{"compound": "ReRbCl6", "space_group": "C2/c, #15", "method": "r²SCAN+rVV10", "nearest-neighbour bond length d(Re–Cl) [Å]": 2.31, "nearest-neighbour bond length d(Rb–Cl) [Å]": 3.42}